Crystal & System & Functional & Remark & Ea,fwd [eV] & Reverse barrier [eV] & ΔE = E_final − E_initial [eV] \\
\hline
vacant O site near the boundary between non-crystalline Al₂O₃ and non-crystalline SiO₂ & 0.5 Å into the amorphous Al2O3 from interface 2, total charge +1, reaction: H in the O vacancy → the vacancy + H on a nearby anion & DFT-r2SCAN & one path at one site in one model; not checked against measurements & 2.36 & 1.20 & 1.16 \\
near-interface Ge dangling bond with three O back-bonds at GeO₂/Ge(001) & 3.7 Å into the amorphous GeO2 from interface 2, total charge 0, reaction: Ge• + HF → Ge-F + H & DFT-r2SCAN & one path at one site in one model; not checked against measurements & 1.67 & 0.38 & 1.29 \\